| compound | symmetry | system | method | remark | result |
|---|---|---|---|---|---|
| the aqueous oxidation of the Ge-Si bond of Ge(OH)2F-SiH3 (a cluster model of SiGe) by peracetic acid | - | 3 further explicit waters, etchant at 1 mol/L, multistep oxidation | B3LYP-D4/C-PCM | this method missed its lab check; ωB97M-V's barriers for Ge and SiGe are far above those from measured etch rates | Gibbs free energy at 25 °C of the upper point relative to the lower point (points taken from the ωB97M-V barrier) 52.9 kJ/mol |
| α-Al2O3 | R-3c, rhombohedral | Be substitutional on Al (Be(Al)), charge +1, spin 1, about C1 symmetry, nucleus: Be with 3 O at 1.58 to 1.60 Å, part of the defect, 2.8 Å from the atom with the most spin | DD-PBE0 on HSE06 geometries | - | isotropic part of the beryllium-9 hyperfine coupling tensor 0.27 MHz; ⁹Be anisotropic hyperfine parameter b (A∥ = a + 2b) -0.26 MHz; ⁹Be quadrupole coupling constant 2.14 MHz; integrated spin magnetization in the atom's Voronoi volume -0.003 electrons |
| bixbyite In2O3 | Ia-3 | Ti on In's site next to Zn on In's site, charge +1, spin 1/2, on the In site with 6 O at a mean 2.19 Å and the In site with 6 O at a mean 2.19 Å, about C1 symmetry, nucleus: In with 6 O at 2.15 to 2.26 Å, 2.26 Å from the atom with the most spin | HSE06 | a lower, rearranged state exists | C_Q(¹¹⁵In) 170 MHz; EFG asymmetry parameter η 0.31; integrated spin magnetization in the atom's Voronoi volume -0.005 electrons; N_s↑ − N_s↓ in the atom's PAW sphere -0.003 electrons; integrated p spin density inside the atomic PAW sphere -0.005 electrons; atomic d spin population ρ_d (PAW sphere) -0.001 electrons |
| AlN, layered hexagonal, buckling suppressed by constraint, cation-site dopants B (4.17%) and La (4.17%) | - | stress-free, one quasi-random Al44B2La2N48 cell | r²SCAN+rVV10 | - | average effective coordination number of Al 4.4; average bond distance of Al to its bonded neighbors 1.941 angstrom; average effective coordination number of B 2.5; average bond distance of B to its bonded neighbors 1.488 angstrom; average effective coordination number of La 4.8; average bond distance of La to its bonded neighbors 2.297 angstrom |
| beta-Si3N4 | - | Hf substitutional on Si neighboring a Mg substitutional on Si (Hf(Si)–Mg(Si)), net spin 1 μB at charge +1 and 0 μB at charge 0, in a metastable form at charge 0 | r2SCAN | one charge would lose its carrier to a band; depends on the cell's size; such energies were too low in their lab check | vertical transition energy for radiative electron capture, initial charge state +1 4.80 eV; vertical excitation energy from the VBM to the defect level, initial charge state +1 0.19 eV |
| RuCp2 adsorbed on Ru(10-15) precovered with 1.8 (Cp) per nm² | - | 1.69 nm² cell | RPBE//rev-vdW-DF2 | the same calculation in rev-vdW-DF2 missed its lab check on clean surfaces; an adsorbate's ring lies on the surface, and has nearly left its metal; an adsorbed state may be short-lived; it binds differently on the clean surface | adsorption energy difference from the bare surface (positive if weaker) 1.25 eV |
| the gas-phase ligand exchange AlF3 + Ga(CH3)3 → Al(CH3)F2 + Ga(CH3)2F | - | - | collision-limit rate theory on r²SCAN-D4//ωB97X-D3(BJ) | not checked against measurements; no saddle was found, and the real rate may be far lower; the pair may be trapped as a complex | upper limit to log₁₀ k at 100 °C (high-pressure limit, k in cm³ molecule⁻¹ s⁻¹) -12.7; upper limit to log₁₀ k at 200 °C (high-pressure limit, k in cm³ molecule⁻¹ s⁻¹) -11.7; upper limit to log₁₀ k at 300 °C (high-pressure limit, k in cm³ molecule⁻¹ s⁻¹) -11.1; upper limit to log₁₀ k at 400 °C (high-pressure limit, k in cm³ molecule⁻¹ s⁻¹) -10.7 |
| Ta vacancy diffusing along the (10-11) twin boundary of WC-prototype TaN | - | - | PBEsol | not checked against measurements | migration barrier E_m, [1-210] direction 2.08 eV; migration barrier E_m, [10-1-2] direction 3.72 eV; lowest-direction migration energy relative to bulk 0.20 eV; migration barrier in the easiest direction minus the bulk's, plus the segregation energy -0.82 eV |
| amorphous Ta2O5 surface at a coverage of 4.7 OH per nm² | - | surface O atom (bonded to 2 Ta, and to Mo of the adsorbate; 2.9 Å below the adsorbate-free surface's top heavy atom) beside intact adsorbed MoO2Cl2, coverage 0.79 per nm² | r²SCAN ΔSCF on r²SCAN+rVV10 geometries | its lab check passed, but had no case like this; one small patch, and a learned potential made the glass; the surface is metastable, as it has a lower form | O 1s core-level binding energy (CLBE, from the surface's pre-adsorption vacuum level, aligned to one measured peak) 535.42 eV; XPS chemical shift of O 1s from the substrate component 0.18 eV; O 1s XPS shift due to initial-state effects, measured from the substrate's own peak 0.24 eV; relaxation contribution to the O 1s chemical shift with respect to the substrate peak -0.06 eV |
| amorphous Al2O3 between TaN(001) electrodes with 4.8 more O per nm² | - | O atom (bonded to 3 Al at 1.75 to 1.80 Å; 2.6 Å from the defect's centre; 4.3 Å into the amorphous Al2O3 from the electrode's outer plane) at interstitial F (2.0 Å into the amorphous Al2O3 from the electrode's outer plane) in a stack | LAK ΔSCF on r²SCAN geometries | atoms' shifts narrowly missed their lab check; one small model of the interface; the stack has a lower, rebuilt form; the shift's zero is unsure by a few tenths of an eV | O 1s binding energy minus its average over sites 3 to 5.5 Å from the metal in amorphous Al2O3 without the defect 0.69 eV |
| cubic BAs | F-43m, cubic | Si substitutional on B neighboring a Si substitutional on B (Si(B)–Si(B)), in its lowest form at each charge | r2SCAN | the pair may not be bound; not checked against measurements | transition level ε(2+/+) measured from the VBM 1.06 eV; pressure coefficient of the (+2/+1) charge transition level with respect to the valence band edge -9 meV/GPa; rate of change with pressure of E_C − E_T for the (+2/+1) level 2 meV/GPa |
| Cl grain-boundary diffusion in fcc Cu along the Σ5 (210)[001] symmetric tilt boundary | - | - | PBEsol | the same calculation in r2SCAN missed its lab check | relative energy of substitutional Cl, referenced to the most stable Cl state there 0.06 eV; relative energy of the substitutional Cl–vacancy pair on Cu sites, referenced to the most stable Cl state there 0.00 eV; E(Cl interstitial or interstitialcy) − E(most stable Cl state there) 0.29 eV |
| amorphous ternary oxide containing gallium and zinc in a mole ratio of 2 to 1 | - | O atom (bonded to 2 Ga and 1 Zn; 3.67 Å from the defect) at an O vacancy (charge +2; the missing O was bonded to 2 Ga and 1 Zn; nearest metals Zn at 1.8 Å, Ga at 2.1 Å, Ga at 2.6 Å, Zn at 3.0 Å and Ga at 3.3 Å) | LAK on r²SCAN geometries | such values missed their lab check; a learned potential made the glass | ¹⁷O C_Q 2.07 MHz |
| gaseous Cu(acac)(PF3) | - | name: (acetylacetonato)(trifluorophosphine)copper | G0W0@ωB97X-D3(BJ)//ωB97X-D3(BJ) | not checked against measurements | binding energy of occupied level 19 counted down from the HOMO, degenerate levels counted once 16.8 eV; binding energy of occupied level 20 counted down from the HOMO, degenerate levels counted once 17.4 eV; binding energy of occupied level 21 counted down from the HOMO, degenerate levels counted once 17.9 eV; binding energy of occupied level 22 counted down from the HOMO, degenerate levels counted once 19.1 eV; binding energy of occupied level 23 counted down from the HOMO, degenerate levels counted once 19.2 eV; binding energy of occupied level 24 counted down from the HOMO, degenerate levels counted once 19.9 eV |
| HF adsorbed on (112)-oriented, Si-terminated tetragonal MoSi2 after prior adsorption of 9.7 F atoms/nm² | - | 1.24 nm² cell | r²SCAN+rVV10//rev-vdW-DF2 | the same calculation in rev-vdW-DF2 missed its lab check on clean surfaces; the surface itself rearranges; may include a further rebuilding of the surface | binding energy to the surface (negative if bound) -0.37 eV; adsorption energy difference from the bare surface (positive if weaker) -0.06 eV |
| OH-covered m-HfO2(001) with 7.6 nm⁻² bridge-bonded OH | - | etch step *Hf + *OH + HF(g) + HF(g) → *Hf-F + HF(g) + H2O(g) (HF turning OH into H2O, with a second HF as the proton's relay), 1.06 nm² cell | RPBE//r²SCAN+rVV10 | not checked against measurements | pre-reaction coadsorption energy of both molecules, negative when bound -0.52 eV; energy of reaction between the separated reactants and the separated products -0.28 eV; overall reaction energy at the most favorable site found, separated reactants to separated products -0.57 eV; energy of the adsorbed products relative to the separated reactants, before desorption -1.01 eV |
| amorphous ternary oxide containing gallium and zinc in a mole ratio of 1 to 2 | - | O atom (bonded to 2 Ga and 1 Zn at 1.85 to 1.93 Å), defect-free, quenched sample 6 | r²SCAN with semicore states | such values missed their lab check; a learned potential made the glass | ¹⁷O C_Q 2.64 MHz |
| interstitial H near the a-La2O3/a-SiO2 interface | - | 3.0 Å into the amorphous La2O3 from interface 2, bonded to 1 La + 1 O at charge +1, bonded to 3 La at charge -1 | HISS | one site in one model; the H stays a proton, with its electrons on the stack's own atoms; not converged with the cell's size; its depth differs with its charge; the same calculation in HSE06 missed its lab check | effective Hubbard correlation energy U of the defect at charge 0 -3.32 eV |
| •N=Si2 center near the interface of Si2N2O on Si(001) | - | 4.7 Å into the amorphous Si2N2O from interface 2, total charge 0, reaction: N• + H2 → N-H + H | HISS | one path at one site in one model; the released atom ends up bonded, not free; r2SCAN's zero-point terms may not suit the hybrids; not checked against measurements | ΔE_TS vs. DB⁰ + H2(g) 0.76 eV |
| the reaction Ru(dmbd)(CO)3(g) + Al(CH3)3(g) → RuAl(s) + 9/4 CHCCCH(g) + 3 CO(g) + 29/4 H2(g) | - | dmbd: 2,3-dimethylbutadiene | rev-vdW-DF2 | this method missed its lab check, putting depositions too far uphill | ΔE_rxn (electronic) 13.71 eV; Gibbs free energy of reaction at 200 °C and 1 bar partial pressure of each gas 5.45 eV; Gibbs free energy of reaction at 300 °C and 1 bar partial pressure of each gas 4.08 eV; Gibbs free energy of reaction at 400 °C and 1 bar partial pressure of each gas 2.70 eV |
| [Hg(C2H4NO2)(OH)(H2O)](aq) | - | distorted seesaw, singlet, ligand bound by 1 amine N and 1 carboxyl O; ligand, in any protonation state: glycinate | B3LYP-D4/C-PCM with no outer waters | - | highest harmonic vibrational frequency 3844 1/cm |
| hexagonal La2O3 | - | Sn substitutional on La (Sn(La)), net spin 1 μB at charge 0 and 0 μB at charge -1 | DD-r²SCAN | one charge is never the lowest (negative U); such values missed their lab check | energy released on relaxing charge state 0 from the equilibrium geometry of charge state -1 to its own 1.31 eV; Huang–Rhys factor on the q = 0 potential energy surface, starting from the q = -1 structure 33; energy of the effective phonon mode at charge 0, 1D configuration coordinate for the 0/-1 transition 35 meV; energy released on relaxing charge state -1 from the equilibrium geometry of charge state 0 to its own 1.32 eV; Huang–Rhys factor on the q = -1 potential energy surface, starting from the q = 0 structure 38; energy of the effective phonon mode at charge -1, 1D configuration coordinate for the 0/-1 transition 31 meV |
| Al(CH2CHCH2)(CH3)2(ads) → Al(CH3)2(ads) + CH2CHCH2(ads) on NiAl(100) with Al termination | - | - | RPBE//rev-vdW-DF2 | this method puts whole depositions too far uphill | reaction energy with each species adsorbed separately -0.76 eV |
| amorphous Ru70Ta30 with one added V atom | - | relaxed from the largest voids, mean over sites | r2SCAN | not checked against measurements; a learned potential made the glass | solution energy with respect to elemental bulk V -0.45 eV |
| Ir(acac)(CO)2 adsorbed on Ir(211) precovered with 1.6 acac per nm² | - | 1.82 nm² cell, acac: acetylacetonate | optB88-vdW//rev-vdW-DF2 | the same calculation in rev-vdW-DF2 missed its lab check on clean surfaces; the layer rearranges into a higher form than its reference, and a lower one may exist; the layer has a lower arrangement that the search missed; the search may have missed a lower arrangement of the layer | binding energy to the surface (negative if bound) -3.47 eV; adsorption energy difference from the bare surface (positive if weaker) 0.77 eV |
| silicon vacancy with 3 added hydrogen atoms near the interface of Si3N4 on silicon(001) | - | 3.8 Å into the Si from interface 1 | HISS | one site in one model; the defect moves or rebonds away from this site; includes a wider rearrangement of the stack; not checked against measurements | binding energy relative to 3 free H atoms (positive if bound), Fermi level at the CBM of Si 8.76 eV |
| MgZnO2 | Pmc2_1, orthorhombic | Co substitutional on Zn (Co(Zn)), an ordered alloy | DD-RSH-CAM | a further charge may be stable; this method missed its lab check | q_min (lowest stable charge state) 0.00 e |
| gaseous HfCl3(NC4H8) | - | name: trichloro(pyrrolidino)hafnium | G0W0@ωB97X-D3(BJ)//ωB97X-D3(BJ) | not checked against measurements | binding energy of occupied level 7 counted down from the HOMO, degenerate levels counted once 12.5 eV; binding energy of occupied level 8 counted down from the HOMO, degenerate levels counted once 12.8 eV; binding energy of occupied level 9 counted down from the HOMO, degenerate levels counted once 12.9 eV; binding energy of occupied level 10 counted down from the HOMO, degenerate levels counted once 13.5 eV; binding energy of occupied level 11 counted down from the HOMO, degenerate levels counted once 13.9 eV; binding energy of occupied level 12 counted down from the HOMO, degenerate levels counted once 14.6 eV |
| beta-Ga2O3 | - | Ca substitutional on Ga neighboring a missing Ga atom (Ca(Ga)–v(Ga)), on the Ga site with 4 O neighbours at a mean 1.84 Å and the Ga site with 4 O neighbours at a mean 1.84 Å, net spin 4 μB at charge +2 and 3 μB at charge +1, in a metastable form at charge +1 | r2SCAN | it has rearranged away from the named sites; one charge is never the lowest (negative U); the same atoms are lower as another defect; the spin is unsure; one charge would lose its carrier to a band | configuration coordinate displacement ΔQ for the +2/+1 transition 2.33 amu^½ Å; ΔR_max between charge states +2 and +1 0.16 angstrom |
| reaction Ni(iPr-amd)2* → Ni(CH3CH(CH3)NC(CH2)NCH(CH3)CH3)(iPr-amd)* + H* on Ni/Si-terminated NiSi(111) precovered with 0.6 iPr-amd per nm² | - | 1.54 nm² cell, iPr-amd: N,N'-diisopropylacetamidinate | r²SCAN+rVV10//rev-vdW-DF2 | the same calculation in rev-vdW-DF2 missed its lab check on clean surfaces' barriers; the surface itself rearranges | transition-state energy relative to the adsorbed reactant 1.24 eV |
| Ge(100)-(2×1), with one SH and one H on each dimer, and every SH on the same side of the row | - | band of the bend of SH bonded to Ge (one mode per cell) at the reacting site after the step S-H* + MoO2Cl2 → S-MoO2Cl* + HCl, 1.3 nm² cell | rev-vdW-DF2 | the product may have lower forms | harmonic frequency ω 717 1/cm |
| the gas-phase dissociation Zr(NMe2)3(SMe)⁻ → Zr(NMe2)3⁻ + SMe | - | - | ωB97M-V//ωB97X-D3(BJ) | not checked against measurements | ΔE of dissociation at 0 K 3.80 eV |